Compound; Symmetry; System; Method; Remark; Result
polar orthorhombic HfO2; Pca2_1, No. 29; pair made of Hf-site Sr and Hf-site Ta, charge 0, spin 1/2, about C1 symmetry, nucleus: Hf with 7 O at 2.02 to 2.25 Å, 2.08 Å from the atom with the most spin; r2SCAN on HSE06 geometries; "this charge is never the stable one; the electron may be partly the host's own"; spin-up minus spin-down electron count in the atom's Voronoi cell -0.012 electrons
hexagonal La2O3; P-3m1, No. 164; pair made of an O monovacancy and an interstitial H atom, charge -3, spin 1, on the O site with 4 La at a mean 2.39 Å, about C3v symmetry, nucleus: La with 1 H at 2.29 Å and 6 O at 2.39 to 3.01 Å, with the most spin, mean of 3 alike; r2SCAN on HSE06 geometries; not fully relaxed; spin-up minus spin-down electron count in the atom's Voronoi cell 0.219 electrons
orthorhombic Si2N2O; Cmc2_1, No. 36; Si-site Bi, charge -2, spin 1/2, about C1 symmetry, nucleus: Bi with 1 O at 2.08 Å and 1 N at 2.24 Å, part of the defect and with the most spin; DD-PBE0 on HSE06 geometries; this charge is never the stable one; spin-up minus spin-down electron count in the atom's Voronoi cell 0.551 electrons
InP; -; pair made of P-site N and antisite P on the In sublattice, charge +1, spin 1/2, about C3v symmetry, nucleus: In with 1 N at 2.21 Å and 3 P at 2.56 to 2.58 Å, 2.21 Å from the atom with the most spin, mean of 3 alike; DD-PBE0 on HSE06 geometries; this charge is never the stable one; spin-up minus spin-down electron count in the atom's Voronoi cell -0.012 electrons
4H-SiC; -; Si-site Ca, 4H polytype, charge 0, spin 1, on the quasi-cubic site of Si, about Cs symmetry, nucleus: Si with 4 C at 1.87 to 1.89 Å, 4.49 Å from the atom with the most spin, mean of 2 alike; r2SCAN on HSE06 geometries; -; spin-up minus spin-down electron count in the atom's Voronoi cell 0.009 electrons
anatase TiO2; I4_1/amd, No. 141; pair made of O-site F and Ti-site Mg, charge 0, spin 1/2, about C2v symmetry, nucleus: F with 1 Mg at 2.08 Å and 2 Ti at 2.08 Å, part of the defect, 4.25 Å from the atom with the most spin; PBEsol on HSE06 geometries; this charge is never the stable one; spin-up minus spin-down electron count in the atom's Voronoi cell 0.000 electrons
α-Al2O3; -; pair made of O-site Cl and Al-site Y, charge 0, spin 1/2, about C1 symmetry, nucleus: Y with 8 O at 2.09 to 3.07 Å and 1 Cl at 2.44 Å, part of the defect and with the most spin; r2SCAN on HSE06 geometries; this charge is never the stable one; spin-up minus spin-down electron count in the atom's Voronoi cell 0.432 electrons
GaN; -; pair made of Ga-site Mn and N-site P, charge 0, spin 2, about C3v symmetry, nucleus: Ga with 4 N at 1.93 to 1.98 Å, 2.86 Å from the atom with the most spin, mean of 3 alike; DD-PBE0 on HSE06 geometries; -; spin-up minus spin-down electron count in the atom's Voronoi cell 0.004 electrons
Si; -; pair made of a Pt substitutional and a S substitutional, charge 0, spin 1, about C3v symmetry, nucleus: Si with 4 Si at 2.36 Å, 3.8 Å from the atom with the most spin, mean of 6 alike; r2SCAN on HSE06 geometries; "the ground state is unsure; sensitive to the k-mesh"; spin-up minus spin-down electron count in the atom's Voronoi cell 0.045 electrons
rutile SnO2; -; Sn-site Co, charge -1, spin 2, about D2h symmetry, nucleus: Sn with 6 O at 2.03 to 2.09 Å, 3.68 Å from the atom with the most spin, mean of 4 alike; DFT-HSE06; -; "spin-up minus spin-down electron count in the atom's Voronoi cell 0.002 electrons; site-projected net spin of p character (PAW sphere) 0.001 electrons; d contribution to the site's PAW-sphere spin magnetisation 0.002 electrons; f-projected spin magnetization within the atom's PAW sphere 0.001 electrons"
monoclinic ZrO2; P2_1/c, No. 14; pair made of O-site F and O-site F, charge +1, spin 1/2, on the O site with 3 Zr at a mean 2.09 Å and the O site with 3 Zr at a mean 2.09 Å, about C1 symmetry, nucleus: F with 3 Zr at 2.15 to 2.29 Å, part of the defect, 2.21 Å from the atom with the most spin; PBEsol on HSE06 geometries; -; spin-up minus spin-down electron count in the atom's Voronoi cell 0.037 electrons
Ge; -; Ru substitutional, at the measured lattice, charge -1, spin 1/2, about C3v symmetry, nucleus: Ge with 4 Ge at 2.45 Å, 4.08 Å from the atom with the most spin, mean of 3 alike; r2SCAN on HSE06 geometries; sensitive to the k-mesh; spin-up minus spin-down electron count in the atom's Voronoi cell 0.034 electrons
alpha-quartz SiO2; P3221; Sn on Si's site next to interstitial Na, charge 0, spin 1/2, about C1 symmetry, nucleus: Sn with 4 O at 1.99 to 2.05 Å, part of the defect and with the most spin; PBEsol on HSE06 geometries; -; spin-up minus spin-down electron count in the atom's Voronoi cell 0.457 electrons
wurtzite AlN; P63mc; Hf on Al's site next to a vacancy of Al, charge -1, spin 1/2, about C1 symmetry, nucleus: Al with 4 N at 1.87 to 1.90 Å, 1.87 Å from the atom with the most spin; PBEsol on HSE06 geometries; -; spin-up minus spin-down electron count in the atom's Voronoi cell 0.001 electrons
HfZrO4; Pc, No. 7; pair made of Hf-site Ta and an interstitial H atom, polar orthorhombic phase, Hf and Zr in alternate (001) planes, charge -1, spin 1/2, about C1 symmetry, nucleus: Hf with 7 O at 2.09 to 2.33 Å and 1 H at 2.44 Å, 3.43 Å from the atom with the most spin; r2SCAN on HSE06 geometries; -; spin-up minus spin-down electron count in the atom's Voronoi cell 0.030 electrons
cubic Y2O3; Ia-3; Ca on Y's site next to F on O's site, charge -1, spin 1/2, on the Y site with 6 O at a mean 2.28 Å, about C1 symmetry, nucleus: Y with 5 O at 2.22 to 2.33 Å and 1 F at 2.42 Å, 4.0 Å from the atom with the most spin; r2SCAN on HSE06 geometries; -; spin-up minus spin-down electron count in the atom's Voronoi cell 0.132 electrons